Simulation summary

compound, symmetry, case, theory, calculated band gap [eV]
Co3NiAl6, Amm2, in the Ru3NiAl6 lattice, GGA-PBEsol, 0.00